Computed values

With MACE-MPA-0 (machine-learned potential), we obtain for ordered Sn0.25Ge0.375Si0.375 (P3m1) a formation energy of 0.10 eV per atom.
Calculations on Au2NiSn (Fm-3m) with PBEsol yield a formation energy of 0.03 eV per atom.
With MS2, we obtain for Y2ScAlO6 (P-6m2) a formation energy of -3.49 eV per atom.
Calculations on MgZn2O3 (Cc) with PBE yield a formation energy of -1.84 eV per atom.
Calculations on LuYNi4Si4 (C2/m) with r2SCAN (remark: doubtful: it includes the strain energy of another functional's geometry) yield a formation energy of -0.87 eV per atom.
With PET-OMAD-S (machine-learned potential), we obtain for YSc2GaN4 (R3m) a formation energy of -1.51 eV per atom.
Calculations on SrInVO4 (I4mm) with rSCAN (remark: doubtful: it includes the strain energy of another functional's geometry) yield a formation energy of -2.33 eV per atom.
With optB88-vdW, we obtain for 1T-HfSe2 (P-3m1) a formation energy of -1.43 eV per atom.
Calculations on PtNiTe2 (R3m) with LDA yield a formation energy of -0.11 eV per atom.
With PBE+D3, we obtain for ordered Ge0.25Si0.75O2 (P312) (remark: doubtful: it includes the strain energy of another functional's geometry) a formation energy of -2.35 eV per atom.
Calculations on MgPbS2 (R3m) with PBE yield a formation energy of -0.86 eV per atom.
Calculations on TiZrO4 (R-3m) with PBEsol yield a formation energy of -3.19 eV per atom. In the lab, TiZrO4 (Pbcn) shows a formation enthalpy of -2024.1 kJ/mol, or -3.4964 eV/atom (298 K).